First-principles data

Compound; Space group; Case; Theory; Computed band gap [eV]
ordered HgS0.25Se0.5Te0.25; R3m, no. 160; lattice parameters set to Cd4SSe2Te values; HISS+SOC; 0.00
Ba3W2O9; R-3m; -; DD-RSH-CAM; 5.37
Cu2ZnSnSe3Te; Cm, no. 8; ε_biax = +1.2% in the (001) plane; r2SCAN+SOC; 0.00
CdSiN2; I-42d, no. 122; -; hybrid DFT (HSE06); 3.03
MnCuZn6; P4/mmm; +1% biaxial strain in the (001) plane; hybrid DFT (HSE06); 0.00
CrCu3Te2Se2; Cmm2, no. 35; -; HISS; 0.00
Cu2ZnSnSe2S2; P-42_1m, no. 113; (2+2) SL; hybrid DFT (HSE06); 0.83
TaTiMo10; P-1, no. 2; -; rev-vdW-DF2; 0.00
K2TlInBr4; P2/m; -; evGW@r2SCAN; 5.07
Ti3V2CrN6; C2/m, no. 12; -; hybrid DFT (HSE06); 0.00
InAl3Sb4; P3m1; +3% biaxial strain in the (11-20) plane, other dimensions held; PBE0; 1.58
carbon diselenide; Cmce, no. 64; at 1.5 GPa; DFT (LDA); 0.93